DFT results

| compound | case | theory | remark | initial-state O 1s binding-energy shift (relative to its element's mean in the defect-free film) [eV] | initial-state O 1s binding-energy shift (relative to the same atom without the defect) [eV] |
|---|---|---|---|---|---|
| amorphous multicomponent oxide with In, Ga and Zn cations in a mole ratio of 3:2:1 | O atom (bonded to 1 In, 1 Ga and 1 Zn; to 1 In and 2 Ga without the defect; 3.13 Å from the defect) at an O vacancy (charge +2; the missing O was bonded to 3 In and 1 Ga; nearest metals Ga at 2.1 Å, In at 2.3 Å, In at 2.4 Å, In at 2.8 Å and Zn at 2.9 Å) | r²SCAN | not checked against measurements; a learned potential made the glass; includes a lasting rearrangement of the glass; without the cell's charged background, about 0.2 eV higher per unit of positive charge; with the core hole its sign may differ | -0.28 | -0.67 |
| amorphous multicomponent oxide with In, Ga and Zn cations in a mole ratio of 1:3:6 | O atom (bonded to 1 In, 1 Ga and 1 Zn; 3.93 Å from the defect) at interstitial H (charge +1; as a hydroxyl; nearest metals Zn at 2.4 Å, Ga at 2.5 Å, Zn at 2.6 Å, Zn at 2.8 Å and Zn at 2.9 Å) | r²SCAN | not checked against measurements; a learned potential made the glass; without the cell's charged background, about 0.2 eV higher per unit of positive charge; with the core hole its sign may differ | -0.06 | 0.18 |
| InGaZnO4 (amorphous, low density, 4.75 g/cm³) | O atom (bonded to 2 In and 1 Zn; 3.75 Å from the defect) at an O vacancy (charge +2; the missing O was bonded to 2 In and 1 Ga; nearest metals In at 2.2 Å, Ga at 2.3 Å, Zn at 2.8 Å and In at 3.3 Å) | r²SCAN | not checked against measurements; a learned potential made the glass; includes a lasting rearrangement of the glass; without the cell's charged background, about 0.2 eV higher per unit of positive charge; with the core hole its sign may differ | 0.50 | 0.45 |
| a-GaZnO (Ga:Zn = 1:5) | O atom (bonded to 4 Zn; 3.91 Å from the defect) at interstitial H (charge +1; as a hydroxyl; nearest metals Zn at 2.4 Å, Zn at 2.5 Å, Zn at 2.5 Å, Zn at 2.6 Å and Zn at 2.6 Å) | r²SCAN | not checked against measurements; a learned potential made the glass; without the cell's charged background, about 0.2 eV higher per unit of positive charge; with the core hole its sign may differ | 0.19 | 0.09 |